Simulation summary

rev-vdW-DF2 gives AlF2I(a) → AlFI(a) + F(a) on the Al-terminated (100) face of NiAl a d(Al–F) at the transition state for the bond being cleaved of 2.87 angstrom, a rigid-slab imaginary frequency at the first-order saddle point, given as a positive number of 43 cm-1, a net QTAIM charge on the adsorbate in the transition state of -1.46 e and a ΔZPE‡ (forward) of -0.02 eV.